DFT results

Crystal & Symmetry & Theory & Remark & Formation energy [eV/atom] \\
\hline
Mn2OsC6As6 & P-31m, trigonal & mBEEF & doubtful: it includes the strain energy of another functional's geometry & 1.13 \\
Cu3AgBr4Cl4 & C2/m, monoclinic & rVV10 & - & -0.60 \\
intermetallic Mn2VAl3 & P4/mmm, tetragonal & MACE-MPA-0 (machine-learned potential) & - & -0.27 \\
Li3Zr3Pd2PtGa3 & Imm2, orthorhombic & PET-OMat-S+D3(BJ) (machine-learned potential) & - & -0.75 \\
Cd3Sn3S4Se2 & P3m1, trigonal & r²SCAN & - & -0.55 \\
In2AlP2As & P-3m1 & TM & doubtful: it includes the strain energy of another functional's geometry & -0.12 \\
intermetallic TaV2Mo5 & I4/mmm, tetragonal & r2SCAN+SOC & - & -0.11 \\
HgCd3Se2Te2 & Cmm2, orthorhombic & r²SCAN & - & -0.53 \\
Hf2FeCoAl8 & I4/mmm & HSE06 & - & -0.26 \\
intermetallic MoPd2 & I4/mmm, tetragonal & TM & - & 0.06 \\
intermetallic TaWCoRu5 & Immm, orthorhombic & PBEsol & - & -0.10 \\
HfPd2P2 & P-3m1 & r²SCAN & - & -0.83 \\
zirconium aluminum gallium carbide Zr6Al2GaC3 & C2/m, monoclinic & AM05 & doubtful: it includes the strain energy of another functional's geometry & -0.69 \\
silver hafnium antimonide AgHfSb & P4/nmm, tetragonal & PET-OMat-S (machine-learned potential) & doubtful: it relaxed to a cell whose proportions differ from the given one's by over 8% & -0.20 \\
RuSn2 & I4/mcm & r2SCAN-L & - & -0.08 \\
intermetallic Ca2AuZn3 & R-3m, rhombohedral & MACE-MPA-0 (machine-learned potential) & - & -0.41 \\
Rb2YH5 & I4mm & WC & - & -0.22 \\
SnGe7Si4 & P3m1, trigonal & PET-MAD-S 1.6 (machine-learned potential) & - & 0.07 \\
ordered AlP0.6Sb0.4 & R3m, rhombohedral & r2SCAN+SOC & - & -0.47 \\
LaFBrI & R3m & r2SCAN+D3(BJ) & - & -3.06 \\
intermetallic Ag2CuIn & Imm2, orthorhombic & r²SCAN & - & 0.03 \\
intermetallic Ti5Ir & P4/mmm, tetragonal & PBEsol & - & -0.31 \\
InAl2AsBi2 & P3m1 & HSE06 & - & -0.11 \\
intermetallic Mo4WRu3 & I4/mmm, tetragonal & WC & doubtful: it includes the strain energy of another functional's geometry & 0.24 \\